DFT results

In$_{8}$CuAg$_{3}$ (space group #21) (-0.8% uniaxial strain parallel to [100]) was studied in PBE (remark: doubtful), where its total energy per atom referenced to zero strain equals 0.222 meV atom⁻¹.

Within PET-MAD-S 1.6 (machine-learned potential), dhcp Al (+1.5% shear deformation between [1$\bar{1}$00] and [11$\bar{2}$0]) is found to have a total energy per atom referenced to zero strain of 0.351 meV atom⁻¹ and a τ$_{shear}$ of 0.498 GPa.

Within PBE, hexagonal diamond (C) (-3% isotropic strain within the (10$\bar{1}$0) plane) is found to have a total energy per atom referenced to zero strain of 43.74 meV atom⁻¹ and an average in-plane stress (tensile positive) of -42.80 GPa.

In6PAs2Sb3 (space group Cm) (-0.5% biaxial strain in the (100) plane) was studied in MACE-MPA-0 (machine-learned potential), where its total energy per atom referenced to zero strain equals 0.312 meV atom⁻¹ and its average in-plane stress (tensile positive) equals -0.385 GPa.

Within GFN1-xTB (tight binding), B$_{2}$NP (space group #8) (-1.2% uniaxial strain parallel to [001]) is found to have a total energy per atom referenced to zero strain of 1.673 meV atom⁻¹ and a uniaxial stress σ (positive in tension) of -4.476 GPa.

Na$_{2}$K$_{2}$H$_{4}$SeS$_{3}$ (space group #8) (+4.5% shear deformation between [100] and [010]) was studied in PET-OMAD-S+D3(BJ) (machine-learned potential), where its total energy per atom referenced to zero strain equals 2.888 meV atom⁻¹ and its τ$_{shear}$ equals 0.950 GPa.

Within RPBE, hexagonal La2O2S (space group P-3m1) (-0.75% biaxial strain in the (0001) plane) is found to have a total energy per atom referenced to zero strain of 1.343 meV atom⁻¹ and an average in-plane stress (tensile positive) of -1.383 GPa.

Mo$_{4}$W$_{2}$TaTi (space group #166) (-1% isotropic strain within the (0001) plane) was studied in EAM (force field), where its total energy per atom referenced to zero strain equals 4.385 meV atom⁻¹ and its average in-plane stress (tensile positive) equals -4.319 GPa.

CsLaNb2O7 (space group P4/mmm) (+2.25% uniaxial strain along [001], other dimensions held) was studied in PBEsol, where its total energy per atom referenced to zero strain equals 1.849 meV atom⁻¹ and its uniaxial stress σ (positive in tension) equals 1.911 GPa.

Ti7NbC4 (space group R3m) (+2.4% biaxial strain in the (10-10) plane, other dimensions held) was studied in PET-MAD-S 1.6 (machine-learned potential), where its total energy per atom referenced to zero strain equals 16.19 meV atom⁻¹ and its average in-plane stress (tensile positive) equals 7.768 GPa.

Within LDA, BN (space group F-43m) (+1.5% uniaxial strain along [111]) is found to have a total energy per atom referenced to zero strain of 3.975 meV atom⁻¹ and a uniaxial stress σ (positive in tension) of 14.56 GPa.

LiKSe (space group #129) (+1.6% uniaxial strain parallel to [100]) was studied in PET-OMat-S (machine-learned potential), where its total energy per atom referenced to zero strain equals 0.785 meV atom⁻¹ and its uniaxial stress σ (positive in tension) equals 0.629 GPa.

Within GFN1-xTB (tight binding), Bi2Te (space group P-3m1) (+0.75% biaxial strain in the (0001) plane) is found to have a total energy per atom referenced to zero strain of 0.728 meV atom⁻¹ and an average in-plane stress (tensile positive) of 0.330 GPa.

Within PET-OMAD-S (machine-learned potential), InSc$_{2}$N$_{3}$ (space group #71) (+2.25% shear deformation between [100] and [010]) is found to have a total energy per atom referenced to zero strain of 2.481 meV atom⁻¹ and a τ$_{shear}$ of 3.024 GPa.

Within PET-OMAD-S (machine-learned potential), B2 AlNi (space group #221) (+1.5% shear deformation between [110] and [001]) is found to have a total energy per atom referenced to zero strain of 0.944 meV atom⁻¹ and a τ$_{shear}$ of 1.709 GPa.

Within SevenNet-l3i5 (machine-learned potential), SnTi$_{2}$Ba$_{3}$O$_{9}$ (space group #123) (+2.4% (100) biaxial strain, out-of-plane dimension fixed) is found to have a total energy per atom referenced to zero strain of 16.64 meV atom⁻¹ and an average in-plane stress (tensile positive) of 7.658 GPa.